Simulation summary

clean β2(2×4)-reconstructed InAs(001), reaction H2S(g) → SH* + H* (dissociative adsorption; SH goes to the In atom and H to the As atom) at a threefold atom at the trench's edge and the dimer atom that it bears (bare In and bare As), slab model with a 2.96 nm² lateral cell by RPBE//r2SCAN+rVV10 (remark: not checked against measurements) => adsorption energy before reaction (negative if bound) -0.15 eV, reaction energy (from the separated reactants to the product) -0.33 eV
α-Al₂O₃(0001) slab with a fluorinated surface holding 10.2 F per nm², ligand transfer F* + AlCl2(CH3) → Cl* + AlFCl(CH3), which hands Cl to a top Al atom (originally bonded to 2 O and 2 F), periodic surface cell, 1.37 nm² in area by ωB97M-V//r2SCAN+rVV10 (remark: not checked against measurements; the starting site has a lower form) => adsorption energy before reaction (negative if bound) -1.65 eV, reaction energy (from the separated reactants to the separated products) -0.07 eV, reaction energy (from the separated reactants to the adsorbed products, before desorption) -1.40 eV, desorption energy of the gaseous product 1.33 eV
amorphous InGaZnO₄ surface with an OH density of 6.9 nm⁻², reaction O-HfCl3* + H2O → O-HfCl2(OH)* + HCl (co-reactant's ligand exchange; following O-H* + HfCl4 → O-HfCl3* + HCl; the grafted Hf is bonded to one O and one OH of the surface), slab model with a 1.16 nm² lateral cell by HSE06-D3(BJ)//r2SCAN+rVV10 (remark: not checked against measurements; one patch of a glass that a learned potential made; other bonds change too; the reference surface relaxed to a lower form) => adsorption energy before reaction (negative if bound) -1.11 eV, reaction energy (from the separated reactants to the separated products) 0.43 eV, reaction energy (from the separated reactants to the adsorbed products, before desorption) -0.21 eV, desorption energy of the gaseous product 0.64 eV
AlF₃ in amorphous form, ligand transfer F* + Zn(C2H5)2 → C2H5* + ZnF(C2H5), which hands C2H5 to a top Al atom (originally bonded to 5 F), periodic surface cell, 1.39 nm² in area by HSE06-D3(BJ)//r2SCAN+rVV10 (remark: not checked against measurements; one site of one small amorphous model) => adsorption energy before reaction (negative if bound) -0.97 eV, reaction energy (from the separated reactants to the separated products) 0.64 eV, reaction energy (from the separated reactants to the adsorbed products, before desorption) 0.01 eV, desorption energy of the gaseous product 0.63 eV
Cl/Ge(001)-(2×1), reaction SiH2Cl2(g) + Cl* → H* + SiHCl3(g) (exchange with a surface group; the two bonds swap partners) at a surface Sn atom next to Ge, slab model with a 2.56 nm² lateral cell by HSE06-D3(BJ)//r2SCAN+rVV10 (remark: not checked against measurements) => adsorption energy before reaction (negative if bound) -0.34 eV, reaction energy (from the separated reactants to the separated products) -0.11 eV, reaction energy (from the separated reactants to the adsorbed products, before desorption) -0.53 eV, desorption energy of the gaseous product 0.42 eV
H/4H-SiC(0001) at a coverage of one H on every surface Si site, etch step (*C)3Si• + SF6(g) → (*C)3SiF + SF5(g) (the dangling bond taking F from SF6), simulation box with 0.98 nm² in-plane area by r2SCAN+rVV10 (remark: not checked against measurements; on the hexagonally stacked one of this polytype's two terraces) => adsorption energy before reaction (negative if bound) -0.15 eV, reaction energy (from the separated reactants to the separated products) -2.35 eV, reaction energy (from the separated reactants to the adsorbed products, before desorption) -2.61 eV, desorption energy of the gaseous product 0.26 eV
diamond (111) (H-terminated apart from the reacting site), reaction PH3(g) → PH2* + H* (dissociative adsorption) at two neighbouring top atoms (bare C and bare C), slab model with a 0.88 nm² lateral cell by r2SCAN+rVV10 (remark: not checked against measurements; a structure isn't fully relaxed; its electronic state is in doubt) => adsorption energy before reaction (negative if bound) -0.27 eV, reaction energy (from the separated reactants to the product) -3.27 eV
(100) surface of Si₀.₅Ge₀.₅ in the 2×1 reconstruction with one H at each end of every dimer, etch step (*Ge)(*Si)(*SiH)Ge(OH) + H2O(g) → (*Si)(*SiH)Ge(OH)2 + *GeH (H2O breaking the Ge-Ge back bond), reacting Ge with initial Ge–O 1.81 Å, Ge–Si 2.40 and 2.47 Å and Ge–Ge 2.45 Å, 2.45 Å bond cleaved, 1.22 nm² supercell by HSE06-D3(BJ)//r2SCAN+rVV10 (remark: not checked against measurements; one random arrangement of the alloy) => adsorption energy before reaction (negative if bound) -0.46 eV, reaction energy (from the separated reactants to the product) 0.68 eV
Ge(111), with one H on each top Ge atom, etch step (*Ge)SiBr3 + Br(g) → *Ge• + SiBr4(g) (Br• breaking the last Si-Ge back bond, from the Si side), 1.25 nm² cell by HSE06-D3(BJ)//r2SCAN+rVV10 with a ωB97M-V cluster correction (remark: not checked against measurements; its electronic state is in doubt; the gas has taken charge in one state, which semilocal DFT tends to put too low; without the halogen atom's spin-orbit coupling) => adsorption energy before reaction (negative if bound) -0.20 eV
Si(100)-(2×1):Cl with one Cl on each dimer atom, etch step (*Si)2(*SiCl)GeCl + Cl(g) → (*Si)(*SiCl)GeCl2 + *Si• (Cl• breaking the Ge-Si back bond, from the Ge side; Ge in place of the reacting Si atom), periodic surface cell, 1.18 nm² in area by HSE06-D3(BJ)//r2SCAN+rVV10 with a CCSD(T) cluster correction (remark: not checked against measurements; without the halogen atom's spin-orbit coupling) => adsorption energy before reaction (negative if bound) -0.06 eV, reaction energy (from the separated reactants to the product) -0.82 eV
fluorinated TiO₂ anatase (001) with on-top F at 4.7 per nm², etch step *TiF + HF(g) → *TiF-F + H (on 1 O) (HF splitting its H-F bond), periodic surface cell, 1.28 nm² in area by RPBE//r2SCAN+rVV10 (remark: not checked against measurements) => adsorption energy before reaction (negative if bound) 0.20 eV, reaction energy (from the separated reactants to the product) -0.31 eV
bare Nb(110) facet, reaction N2H4 → NH2* + NH2* (dissociative adsorption), slab model with a 1.23 nm² lateral cell by rev-vdW-DF2//r2SCAN+rVV10 (remark: not checked against measurements) => adsorption energy before reaction (negative if bound) -1.54 eV, reaction energy (from the separated reactants to the product) -4.55 eV
non-crystalline SiO₂ with 4.1 F atoms per square nanometre, ligand transfer F* + HBr → Br* + HF, which hands Br to a top Si atom (originally bonded to 3 O and 1 F), periodic surface cell, 1.45 nm² in area by r2SCAN+rVV10 (remark: not checked against measurements; one patch of a glass that a learned potential made; the surface is metastable, as it has a lower form) => adsorption energy before reaction (negative if bound) -0.34 eV, reaction energy (from the separated reactants to the separated products) 0.66 eV, reaction energy (from the separated reactants to the adsorbed products, before desorption) 0.44 eV, desorption energy of the gaseous product 0.22 eV
fluorinated m-HfO₂(1̄11) with 18.3 F/nm², ligand transfer F* + Htfac → tfac* + HF (tfac = trifluoroacetylacetonate), which hands tfac to a top Hf atom (originally bonded to 5 F and 3 O), periodic surface cell, 1.31 nm² in area by ωB97M-V//r2SCAN+rVV10 (remark: not checked against measurements; the starting site has a lower form; the surface is metastable, as it has a lower form) => adsorption energy before reaction (negative if bound) -1.15 eV, reaction energy (from the separated reactants to the separated products) -0.40 eV, reaction energy (from the separated reactants to the adsorbed products, before desorption) 0.35 eV
bare wz-ZnO(101̄0) slab, etch step *ZnF + HF(g) → *ZnF-F + H (on 1 O), where F is shared with Zn (HF splitting its H-F bond; once the site has reacted with 1 HF), simulation box with 1.34 nm² in-plane area by r2SCAN+rVV10 (remark: not checked against measurements) => adsorption energy before reaction (negative if bound) -1.18 eV, reaction energy (from the separated reactants to the product) -1.16 eV, energy of the same dissociation (from the separated reactants to its lowest product found, which may be bonded otherwise than in the equation) -1.27 eV
β-Si₃N₄(0001) with a mixed termination of 6.0 NH₂ nm⁻² and 6.0 NH nm⁻², etch step (*N)2(*NH)Ti(NH2) + HF(g) → (*N)2(*NH)TiF + NH3(g) (HF replacing NH2; Ti in place of the reacting Si atom), simulation box with 1.50 nm² in-plane area by RPBE//r2SCAN+rVV10 (remark: not checked against measurements; a proton is already shared or passed in the adsorbed state) => adsorption energy before reaction (negative if bound) -0.72 eV
AlN(10-10), with one NH2 on each top Al and one H on each top N, reaction N-AlMeCl* + NH2 → N-AlCl(NH2)* + Me (ligand's substitution by a radical; following N-H* + AlMe2Cl → N-AlMeCl* + CH4; the grafted Al is bonded to one N and one NH2 of the surface), 0.93 nm² cell by RPBE//r2SCAN+rVV10 (remark: not checked against measurements; no other adsorption site was searched) => adsorption energy before reaction (negative if bound) -0.01 eV
(011̄2) GaF₃ at the fivefold site, ligand transfer F* + GeCl4 → Cl* + GeFCl3, which hands Cl to a top Ga atom (originally bonded to 5 F), periodic surface cell, 2.01 nm² in area by RPBE//r2SCAN+rVV10 (remark: not checked against measurements) => adsorption energy before reaction (negative if bound) 0.42 eV, reaction energy (from the separated reactants to the adsorbed products, before desorption) 0.84 eV
otherwise clean GaAs(001)-β2(2×4), reaction AsH3(g) + Cl* → AsH2* + HCl(g) (exchange with a surface group; the molecule's H atom bonds to the surface group's Cl atom, and the rest of the molecule stays on the surface) at a surface Ga atom at the trench's edge, a neighbouring As bears H, 2.55 nm² cell by r2SCAN+rVV10 (remark: not checked against measurements) => adsorption energy before reaction (negative if bound) -0.75 eV, reaction energy (from the separated reactants to the separated products) 0.47 eV, reaction energy (from the separated reactants to the adsorbed products, before desorption) 0.07 eV, desorption energy of the gaseous product 0.40 eV
pristine InP(110) surface, reaction H2O → OH* + H* (dissociative adsorption), slab model with a 1.47 nm² lateral cell by ωB97M-V//r2SCAN+rVV10 (remark: not checked against measurements) => adsorption energy before reaction (negative if bound) -0.94 eV, reaction energy (from the separated reactants to the product) 0.46 eV, reaction energy (from the separated reactants to the product, at the best site found) -0.46 eV
SnF₄(001), ligand transfer F* + GeCl4 → Cl* + GeFCl3, which hands Cl to a top Sn atom (originally bonded to 6 F), periodic surface cell, 1.65 nm² in area by RPBE//r2SCAN+rVV10 (remark: not checked against measurements) => adsorption energy before reaction (negative if bound) 0.48 eV, reaction energy (from the separated reactants to the separated products) -0.12 eV, reaction energy (from the separated reactants to the adsorbed products, before desorption) 0.22 eV, desorption energy of the gaseous product -0.34 eV
pristine β-Ga₂O₃(010), ligand transfer O* + Hacnac → O-H* + acnac* (acnac = 4-iminopent-2-en-2-olate), which hands acnac to a top Ga atom (originally bonded to 3 O), periodic surface cell, 1.37 nm² in area by RPBE//r2SCAN+rVV10 (remark: not checked against measurements; the surface is metastable, as it has a lower form) => adsorption energy before reaction (negative if bound) -0.88 eV, reaction energy (from the separated reactants to the product) -1.43 eV, reaction energy (from the separated reactants to the product, in the surface's lowest form found) -2.35 eV
otherwise H-covered Ge(001)-2×1, reaction Si2H6(g) → SiH3* + SiH3* (dissociative adsorption; SiH3 goes to the Ge atom and SiH3 to the Ga atom) at the two atoms of one dimer (bare Ge and bare Ga), 2.56 nm² cell by rev-vdW-DF2//r2SCAN+rVV10 (remark: not checked against measurements) => adsorption energy before reaction (negative if bound) -0.36 eV, reaction energy (from the separated reactants to the product) -1.17 eV
2×1-reconstructed clean Ge(001), reaction AsH3(g) → AsH2* + H* (dissociative adsorption; AsH2 goes to the Ge atom and H to the P atom) at the two atoms of one dimer (bare Ge and bare P), slab model with a 2.56 nm² lateral cell by HSE06-D3(BJ)//r2SCAN+rVV10 (remark: not checked against measurements; its electronic state is in doubt; the adsorbed state is at another site) => adsorption energy before reaction (negative if bound) -1.05 eV